Crystal & Symmetry & Theory & Formation energy [eV/atom] \\
\hline
Mn2 O6 Pt1 & Pbcn & r²SCAN+U & -1.44 \\
B4 Si1 Ti3 & P-6m2 & DFT (r2SCAN) & -0.97 \\